Simulation summary

Crystal	Symmetry	Functional	Result
Rb2Co2RhS4	Fmmm	r2SCAN	electron mass (along b) 0.48 m_e; electron mass (along a) 2.3 m_e; electron mass (along c) 17 m_e
La(CN2)Br	P21/m	r2SCAN	electron mass (at 10° from a) 1.4 m_e; electron mass (at 10° from the normal to the ab plane) 3.1 m_e; electron mass (along b) 7.9 m_e
Na3In3SnO8	R-3m	r2SCAN	electron mass (in the ab plane) 0.30 m_e; electron mass (along c) 0.42 m_e
Cs3PbCd2F9	P-3m1	r2SCAN	electron mass (in the ab plane) 0.53 m_e; electron mass (along c) 0.70 m_e
RuAs3	P-1	r2SCAN	electron mass (at 18° from [110]) 0.25 m_e; electron mass (at 21° from [011]) 0.79 m_e; electron mass (at 11° from [101]) 0.88 m_e
InTi4Te8	R3m	r2SCAN+rVV10	electron mass (in the ab plane) 0.88 m_e; electron mass (along c) 1.5 m_e
RbLaVS4	P-1	r2SCAN+rVV10	electron mass (at 17° from [110]) 2.6 m_e; electron mass (at 19° from [1−10]) 4.5 m_e; electron mass (at 10° from the normal to the ab plane) 13 m_e
SrLaCuTe2S	Cmcm	r2SCAN+rVV10	electron mass (along a) 0.36 m_e; electron mass (along b) 0.70 m_e; electron mass (along c) 0.89 m_e
InVO(PO4)	P-1	r2SCAN+U	electron mass (at 16° from a) 3.4 m_e; electron mass (at 9° from b) 10 m_e; electron mass (at 13° from the normal to the ab plane) 29 m_e
LiCrV(PO4)2(OH)2	P1	r2SCAN+U	electron mass (along b) 0.96 m_e
Li3CoMnO6	C2	r2SCAN+U	electron mass (along [101]) 2.5 m_e; electron mass (along [10−1]) 5.3 m_e; electron mass (along b) 17 m_e
AgNi2IO6	R3	r2SCAN+U	electron mass (in the ab plane) 0.40 m_e; electron mass (along c) 0.37 m_e
CaPtV2O8	P-3m1	r2SCAN	electron mass (in the ab plane) 1.8 m_e; electron mass (along c) 38 m_e
Rb2TlInBr4	P2/m	r2SCAN+rVV10	electron mass (along b) 0.40 m_e; electron mass (along c) 0.40 m_e; electron mass (normal to the bc plane) 0.69 m_e
C12H26Br2N2O2	P-1	r2SCAN+rVV10	electron mass (at 12° from [1−10]) 0.80 m_e; electron mass (at 2° from [110]) 1.1 m_e; electron mass (normal to the ab plane) 25 m_e
NaScCr2O8·2H2O	C2/c	r2SCAN	electron mass (along b) 1.9 m_e; electron mass (at 10° from the normal to the bc plane) 11 m_e; electron mass (at 10° from c) 26 m_e
Cs3LaSm2S6	C2/m	r2SCAN+rVV10	electron mass (along b) 0.49 m_e; electron mass (at 3° from a) 0.50 m_e; electron mass (at 3° from the normal to the ab plane) 0.60 m_e
Ca2NbO3N	Cmc21	r2SCAN	electron mass (along c) 0.42 m_e; electron mass (along b) 1.2 m_e; electron mass (along a) 5.4 m_e
Rb3Na2TlBi2	P3m1	r2SCAN+rVV10	electron mass (in the ab plane) 0.61 m_e; electron mass (along c) 0.51 m_e
Ca11Fe2N10	Cm	r2SCAN	electron mass (along b) 1.8 m_e; electron mass (along a) 2.8 m_e
Gd2TeSe2	Immm	r2SCAN+rVV10	electron mass (along a) 0.29 m_e; electron mass (along c) 0.82 m_e; electron mass (along b) 1.9 m_e
LiLa2CuO2S2	P-4m2	r2SCAN	electron mass (in the ab plane) 0.52 m_e; electron mass (along c) 14 m_e
BaCeAgSe2S	Cmcm	r2SCAN+rVV10	electron mass (along a) 0.67 m_e; electron mass (along b) 0.84 m_e; electron mass (along c) 1.3 m_e
K2Mo3O10	C2/c	r2SCAN	electron mass (at 2° from c) 6.7 m_e; electron mass (along b) 11 m_e